Computed values

r2SCAN+rVV10 gives tetragonal (P42/nmc) Hf0.5Zr0.5O2 with Lu on 6.25% of the cation sites and compensating vacancies on 1.56% of the O sites (clamped to the polar phase's (111) plane at 0% biaxial strain, in its own lowest orientation, one quasi-random Hf15Zr15Lu2O63 cell) a mean Born dynamical charge of Lu of 3.93 e, a mean Born dynamical charge of Hf of 5.27 e, a mean Born dynamical charge of Zr of 5.38 e and a mean Born dynamical charge of O of -2.66 e.